Formula, Method, Remark, Calculated band-gap energy of the gate insulator [eV]
amorphous B0.8Si0.2O1.6 on SiGe, dielectric-dependent PBE0, a learned potential made the glass; this method failed its lab check, 10.384
film of a-Zr0.7Mg0.3O1.7 on 1L WS2, dielectric-dependent PBE0, a learned potential made the glass; this method failed its lab check, 5.718
film of a-Hf0.8Si0.2O2 on GaAs, dielectric-dependent PBE0, a learned potential made the glass; this method failed its lab check, 6.598
amorphous Al2Zr2O7 on 4H-SiC, dielectric-dependent PBE0, a learned potential made the glass, 6.333